We ran DFT (r2SCAN) on Fe2NbNi in P4/mmm, No. 123 and found that its mean interband ε2 from 800 to 2500 nm is 30.
When Ge2Rh3Sc3Si in P-62m, No. 189 is calculated with DFT (r2SCAN), the mean interband ε2 from 800 to 2500 nm is 20.
We ran DFT (r2SCAN) on ScPt5 in Cmmm and found that its mean interband ε2 from 800 to 2500 nm is 50.
When As3Bi in Pmm2, No. 25 is calculated with r2SCAN+rVV10, the mean interband ε2 from 800 to 2500 nm is 53.
When Al7Mo2Zn2 in C2/m, No. 12 is calculated with DFT (r2SCAN), the mean interband ε2 from 800 to 2500 nm is 16.
When Mg2GaSi in Amm2 is calculated with DFT (r2SCAN), the mean interband ε2 from 800 to 2500 nm is 6.9.
We ran DFT (r2SCAN) on AlCaIr2Ti in I-4m2, No. 119 and found that its mean interband ε2 from 800 to 2500 nm is 28.
When Ti2PdIn in P4/mmm is calculated with DFT (r2SCAN), the mean interband ε2 from 800 to 2500 nm is 32.
We ran DFT (r2SCAN) on Au5Fe in P-62m, No. 189 and found that its mean interband ε2 from 800 to 2500 nm is 27.
We ran DFT (r2SCAN) on AsHf2Zr in Cmcm, No. 63 and found that its mean interband ε2 from 800 to 2500 nm is 25.
We ran DFT (r2SCAN) on MgNiSi2 in Cmcm, No. 63 and found that its mean interband ε2 from 800 to 2500 nm is 25.
When PtTe4Y5 in I4/mmm, No. 139 is calculated with r2SCAN+rVV10, the mean interband ε2 from 800 to 2500 nm is 18.
We ran DFT (r2SCAN) on IrO4Rh in I41md, No. 109 and found that its mean interband ε2 from 800 to 2500 nm is 10.
When Au2NiPd in P4/mmm, No. 123 is calculated with DFT (r2SCAN), the mean interband ε2 from 800 to 2500 nm is 61.
When Ga3LiRu2 in Cmmm, No. 65 is calculated with DFT (r2SCAN), the mean interband ε2 from 800 to 2500 nm is 15.
We ran DFT (r2SCAN) on BCu2Mg2Pt4 in I4/mmm, No. 139 and found that its mean interband ε2 from 800 to 2500 nm is 32.
When InIr2Ti6 in C2/m, No. 12 is calculated with DFT (r2SCAN), the mean interband ε2 from 800 to 2500 nm is 44.
When BaSn3Y in Cmcm, No. 63 is calculated with DFT (r2SCAN), the mean interband ε2 from 800 to 2500 nm is 23.
When TiNbGa in P63/mmc is calculated with DFT (r2SCAN), the mean interband ε2 from 800 to 2500 nm is 38.
When Ag4Si4Y3 in Immm, No. 71 is calculated with DFT (r2SCAN), the mean interband ε2 from 800 to 2500 nm is 18.
We ran DFT (r2SCAN) on CoPt6Rh in P4/mmm, No. 123 and found that its mean interband ε2 from 800 to 2500 nm is 60.
When TiFeZn in I4mm is calculated with DFT (r2SCAN), the mean interband ε2 from 800 to 2500 nm is 25.
When In2Te3 in P-3m1, No. 164 is calculated with r2SCAN+rVV10, the mean interband ε2 from 800 to 2500 nm is 3.6.
When Ca7As3N2 in Cmmm is calculated with r2SCAN+rVV10, the mean interband ε2 from 800 to 2500 nm is 4.2.